Computed values

Formula; Space group; Functional; Nearest-neighbour As–O distance [Å]; Nearest-neighbour Fe–O distance [Å]; Nearest-neighbour Rb–O distance [Å]
triclinic FeRbAs2O7; P-1, no. 2; r²SCAN+U; 1.66; 1.99; 2.89